Calculated properties

We ran r2SCAN on tetragonal Zn<sub>5</sub>TiMg<sub>4</sub> in P4/mmm and found that its Ti 3d electron count per atom (filled states) is 3.3, its DOS-weighted average of E − E<sub>F</sub> over occupied Ti 3d states is -1.32 eV, its Zn 3d electron count per atom (filled states) is 10 and its DOS-weighted average of E − E<sub>F</sub> over occupied Zn 3d states is -7.61 eV.
When orthorhombic Ru<sub>2</sub>LaSiC in Cmcm is calculated with r2SCAN, the La 5d electron count per atom (filled states) is 2.1, the La 4f electron count per atom (filled states) is 0.2, the DOS-weighted average of E − E<sub>F</sub> over occupied La 4f states is -2.15 eV, the Ru 4d electron count per atom (filled states) is 7.2, the DOS-weighted average of E − E<sub>F</sub> over occupied Ru 4d states is -2.74 eV and the Si 3p electron count per atom (filled states) is 2.8.
When orthorhombic Y<sub>4</sub>C<sub>2</sub>P in Cmcm is calculated with r2SCAN, the Y 4d electron count per atom (filled states) is 1.9, the C 2p electron count per atom (filled states) is 3.4, the DOS-weighted average of E − E<sub>F</sub> over occupied C 2p states is -1.66 eV, the P 3p electron count per atom (filled states) is 4.0 and the DOS-weighted average of E − E<sub>F</sub> over occupied P 3p states is -3.03 eV.
We ran r2SCAN on cubic FeNi<sub>3</sub>Te<sub>4</sub> in P-43m and found that its Ni 3d electron count per atom (filled states) is 8.9, its DOS-weighted average of E − E<sub>F</sub> over occupied Ni 3d states is -1.87 eV, its Fe 3d electron count per atom (filled states) is 6.7, its DOS-weighted average of E − E<sub>F</sub> over occupied Fe 3d states is -3.14 eV, its Te 5s electron count per atom (filled states) is 1.8 and its DOS-weighted average of E − E<sub>F</sub> over occupied Te 5s states is -11.86 eV.
When NiTeSe in Cm is calculated with r2SCAN+rVV10, the Ni 3d electron count per atom (filled states) is 8.7, the DOS-weighted average of E − E<sub>F</sub> over occupied Ni 3d states is -2.74 eV, the Te 5s electron count per atom (filled states) is 1.9, the DOS-weighted average of E − E<sub>F</sub> over occupied Te 5s states is -11.91 eV, the Te 5p electron count per atom (filled states) is 4.1 and the DOS-weighted average of E − E<sub>F</sub> over occupied Te 5p states is -3.72 eV.
We ran r2SCAN on Hf4CuIn in P4/mmm and found that its In 5p electron count per atom (filled states) is 2.4 and its DOS-weighted average of E − E<sub>F</sub> over occupied In 5p states is -2.94 eV.
We ran r2SCAN on monoclinic indium(III) sulfide in C2/m and found that its In 5s electron count per atom (filled states) is 0.9, its centre of gravity of the occupied In 5s states with respect to the top of the valence band is -5.55 eV, its In 5p electron count per atom (filled states) is 1.5, its S 3p electron count per atom (filled states) is 4.6 and its centre of gravity of the occupied S 3p states with respect to the top of the valence band is -1.93 eV.
When cubic SnZrSr<sub>2</sub>O<sub>6</sub> in Fm-3m is calculated with r2SCAN, the O 2p electron count per atom (filled states) is 5.1 and the centre of gravity of the occupied O 2p states with respect to the top of the valence band is -1.87 eV.
We ran r2SCAN on tetragonal NiCoSb in P4/nmm and found that its Sb 5p electron count per atom (filled states) is 3.7 and its DOS-weighted average of E − E<sub>F</sub> over occupied Sb 5p states is -4.00 eV.
When Ag3CoF6 in Immm is calculated with r2SCAN+U, the Ag 4d electron count per atom (filled states) is 9.9, the centre of gravity of the occupied Ag 4d states with respect to the top of the valence band is -1.50 eV, the Co 3d electron count per atom (filled states) is 7.0, the centre of gravity of the occupied Co 3d states with respect to the top of the valence band is -2.71 eV, the F 2p electron count per atom (filled states) is 5.7 and the centre of gravity of the occupied F 2p states with respect to the top of the valence band is -4.29 eV.
We ran r2SCAN+U+rVV10 on rhombohedral Mn<sub>3</sub>Tl<sub>2</sub>CsCl<sub>9</sub> in R-3m and found that its Cs 5p electron count per atom (filled states) is 6.0, its centre of gravity of the occupied Cs 5p states with respect to the top of the valence band is -6.67 eV, its Tl 6s electron count per atom (filled states) is 2.0, its centre of gravity of the occupied Tl 6s states with respect to the top of the valence band is -3.66 eV, its Tl 6p electron count per atom (filled states) is 0.6 and its Mn 3d electron count per atom (filled states) is 5.2.
We ran r2SCAN on tetragonal Pt<sub>12</sub>RuNi<sub>3</sub> in P4/mmm and found that its Ni 3d electron count per atom (filled states) is 8.7, its DOS-weighted average of E − E<sub>F</sub> over occupied Ni 3d states is -2.00 eV, its Ru 4d electron count per atom (filled states) is 7.1, its DOS-weighted average of E − E<sub>F</sub> over occupied Ru 4d states is -2.99 eV, its Pt 5d electron count per atom (filled states) is 8.9 and its DOS-weighted average of E − E<sub>F</sub> over occupied Pt 5d states is -3.65 eV.
When Ba6RhP2Br3 in C2/m is calculated with r2SCAN+rVV10, the Br 4p electron count per atom (filled states) is 5.8 and the centre of gravity of the occupied Br 4p states with respect to the top of the valence band is -4.07 eV.
When C17H14ClNO5 in P-1 is calculated with r2SCAN+rVV10, the N 2p electron count per atom (filled states) is 3.9, the centre of gravity of the occupied N 2p states with respect to the top of the valence band is -5.80 eV, the Cl 3p electron count per atom (filled states) is 5.1 and the centre of gravity of the occupied Cl 3p states with respect to the top of the valence band is -3.02 eV.
We ran r2SCAN+rVV10 on monoclinic WO<sub>2</sub>IBr in Cc and found that its W 5d electron count per atom (filled states) is 3.4, its centre of gravity of the occupied W 5d states with respect to the top of the valence band is -4.98 eV, its O 2p electron count per atom (filled states) is 4.7, its centre of gravity of the occupied O 2p states with respect to the top of the valence band is -4.72 eV, its I 5p electron count per atom (filled states) is 5.1 and its centre of gravity of the occupied I 5p states with respect to the top of the valence band is -1.73 eV.
We ran r2SCAN on tetragonal Pd<sub>5</sub>FeAs in P4/mmm and found that its As 4p electron count per atom (filled states) is 3.5 and its DOS-weighted average of E − E<sub>F</sub> over occupied As 4p states is -4.98 eV.
We ran r2SCAN on triclinic LiK<sub>2</sub>IF<sub>6</sub> in P-1 and found that its K 3p electron count per atom (filled states) is 6.0, its centre of gravity of the occupied K 3p states with respect to the top of the valence band is -10.43 eV, its I 5p electron count per atom (filled states) is 3.0, its centre of gravity of the occupied I 5p states with respect to the top of the valence band is -3.19 eV, its F 2p electron count per atom (filled states) is 5.6 and its centre of gravity of the occupied F 2p states with respect to the top of the valence band is -2.50 eV.
We ran r2SCAN on PdAgAu2 in Fm-3m and found that its Pd 4d electron count per atom (filled states) is 9.5, its DOS-weighted average of E − E<sub>F</sub> over occupied Pd 4d states is -2.21 eV, its Ag 4d electron count per atom (filled states) is 9.8, its DOS-weighted average of E − E<sub>F</sub> over occupied Ag 4d states is -4.52 eV, its Au 5d electron count per atom (filled states) is 9.8 and its DOS-weighted average of E − E<sub>F</sub> over occupied Au 5d states is -4.05 eV.
When C18H18ClFeN in P-1 is calculated with r2SCAN+rVV10, the N 2p electron count per atom (filled states) is 3.1, the centre of gravity of the occupied N 2p states with respect to the top of the valence band is -4.90 eV, the H 1s electron count per atom (filled states) is 0.7, the centre of gravity of the occupied H 1s states with respect to the top of the valence band is -6.62 eV, the Fe 3d electron count per atom (filled states) is 6.7 and the centre of gravity of the occupied Fe 3d states with respect to the top of the valence band is -0.59 eV.
We ran r2SCAN on Sc3Mg3PdAu2 in P-62m and found that its Sc 3d electron count per atom (filled states) is 1.9, its DOS-weighted average of E − E<sub>F</sub> over occupied Sc 3d states is -1.74 eV, its Pd 4d electron count per atom (filled states) is 9.6, its DOS-weighted average of E − E<sub>F</sub> over occupied Pd 4d states is -3.52 eV, its Au 5d electron count per atom (filled states) is 9.6 and its DOS-weighted average of E − E<sub>F</sub> over occupied Au 5d states is -5.29 eV.
When Cu11As3 in Amm2 is calculated with r2SCAN, the Cu 3d electron count per atom (filled states) is 9.8, the DOS-weighted average of E − E<sub>F</sub> over occupied Cu 3d states is -3.28 eV, the As 4s electron count per atom (filled states) is 1.8, the DOS-weighted average of E − E<sub>F</sub> over occupied As 4s states is -11.71 eV, the As 4p electron count per atom (filled states) is 4.1 and the DOS-weighted average of E − E<sub>F</sub> over occupied As 4p states is -4.80 eV.
When CuScW2O8 in C2/c is calculated with r2SCAN, the Cu 3d electron count per atom (filled states) is 9.6, the centre of gravity of the occupied Cu 3d states with respect to the top of the valence band is -0.84 eV, the Sc 3d electron count per atom (filled states) is 1.1, the centre of gravity of the occupied Sc 3d states with respect to the top of the valence band is -5.62 eV, the W 5d electron count per atom (filled states) is 3.1 and the centre of gravity of the occupied W 5d states with respect to the top of the valence band is -6.66 eV.
When orthorhombic Ir<sub>2</sub>Rh<sub>3</sub>La<sub>2</sub>B<sub>4</sub> in Fmmm is calculated with r2SCAN, the La 5d electron count per atom (filled states) is 2.0, the DOS-weighted average of E − E<sub>F</sub> over occupied La 5d states is -3.41 eV, the La 4f electron count per atom (filled states) is 0.2, the DOS-weighted average of E − E<sub>F</sub> over occupied La 4f states is -2.52 eV, the Rh 4d electron count per atom (filled states) is 8.1 and the DOS-weighted average of E − E<sub>F</sub> over occupied Rh 4d states is -3.91 eV.
We ran r2SCAN on hexagonal AuCuIrMg<sub>3</sub>Y<sub>3</sub> in P-6 and found that its Au 5d electron count per atom (filled states) is 9.6 and its DOS-weighted average of E − E<sub>F</sub> over occupied Au 5d states is -5.14 eV.